Ru7Cu in Fm-3m was studied in PBEsol+DMFT, where its largest paramagnetic-state d-shell local moment at long times equals 0.271 μ_B, its largest instantaneous d-shell moment m_inst equals 1.610 μ_B and its quasiparticle mass enhancement equals 1.338.